Simulation summary

crystal & system & method & remark & result \\
\hline
(100) silicon with a 2×1 dimer reconstruction and every dimer atom singly H-terminated & etch step (*O)(*Si)(*SiH)SiH + HCl(g) → (*O)(*SiH)SiHCl + *SiH (HCl breaking the Si-Si back bond; O inserted in one of its back bonds), cell area 1.18 nm² & transition-state theory on RPBE//r2SCAN+rVV10 & r2SCAN+rVV10 missed its lab check on barriers & log10 of the reaction rate per free site in s⁻¹ from the gas phase at 1 Torr and 25 °C -26.2; log10 of the reaction rate per free site in s⁻¹ from the gas phase at 1 Torr and 250 °C -13.7; log10 of the reaction rate per free site in s⁻¹ from the gas phase at 1 Torr and 600 °C -7.0 \\
α-cristobalite SiO$_{2}$(101) terminated by 4.9 non-geminal single silanol groups per nm² & reaction O-MoCl3(OH)* + H2O → O-MoCl2(OH)2* + HCl (co-reactant's ligand exchange; following O-H* + MoCl5 → O-MoCl4* + HCl and then O-MoCl4* + H2O → O-MoCl3(OH)* + HCl; the grafted Mo is bonded to one O of the surface), 1.63 nm² supercell & transition-state theory on HSE06-D3(BJ)//r2SCAN+rVV10 & r2SCAN+rVV10 missed its lab check on barriers; the products lie above the transition state & log10 of the reaction rate per free site in s⁻¹ from the gas at 1 Torr and 200 °C 2.0; log10 of the reaction rate per free site in s⁻¹ from the gas at 1 Torr and 300 °C 1.9; log10 of the reaction rate per free site in s⁻¹ from the gas at 1 Torr and 400 °C 1.8; log k (base 10, s⁻¹) referenced to the adsorbed state, T = 100 °C 0.8; log k (base 10, s⁻¹) referenced to the adsorbed state, T = 200 °C 3.1; log k (base 10, s⁻¹) referenced to the adsorbed state, T = 300 °C 4.6 \\
clean Si0.5Ge0.5(001)-2×1, strained to the lattice of Si (−2.0%) & reaction GeH4(g) → GeH3* + H* (dissociative adsorption) at the two atoms of one dimer (bare Ge and bare Ge), 2.36 nm² cell & transition-state theory on RPBE//r2SCAN+rVV10 & r2SCAN+rVV10 missed its lab check on barriers; one random arrangement of the alloy & log10 of the reaction rate per free site in s⁻¹ from the gas at 1 Torr and 400 °C -3.3; log10 of the reaction rate per free site in s⁻¹ from the gas at 1 Torr and 600 °C -1.8; log10 of the reaction rate per free site in s⁻¹ from the gas at 1 Torr and 800 °C -0.8; log10 of the reaction rate per free site in s⁻¹ from the gas at 1 Torr and 1000 °C 0.0 \\